Calculated properties

The etch step (*O)3SiF + COF2(g) → (*O)2SiF2 + *OCOF (COF2 breaking the Si-O back bond) on amorphous SiO2 with 4.1 × 10¹⁴ F atoms/cm² (cleavage of the 1.64 Å bond of the Si initially coordinated by F at 1.56 Å and O at 1.61, 1.62 and 1.64 Å, cell area 1.45 nm²) was studied in rev-vdW-DF2//r²SCAN+rVV10 (remark: not checked against measurements; one patch of a glass that a learned potential made; one site of one small amorphous model; the surface is metastable, as it has a lower form), where its E_ads = E(surface + reactant) − E(surface) − E(reactant) equals -0.30 eV and its product energy minus the sum of the isolated reactant energies equals -1.58 eV.